Simulation summary

compound, system, theory, remark, core-electron binding energy shift ΔCEBE of O 1s from the O mean in the defect-free film [eV]
amorphous InGaZnO4 with a low mass density of 5.24 g cm⁻³, "O atom (neighbours Ga at 1.83 Å (which has 4 O), Zn at 2.02 Å (4 O), In at 2.08 Å (5 O); 2.63 Å from the defect) at interstitial H (charge -1; as H on metal; nearest metals Ga at 1.5 Å, Ga at 2.8 Å, Zn at 3.0 Å, Ga at 3.1 Å and Zn at 3.7 Å)", HSE06 ΔSCF on r2SCAN geometries, "not checked against measurements; a learned potential made the glass; usually not the lowest form at this charge; without the cell's charged background, about 0.2 eV higher per unit of positive charge", -0.40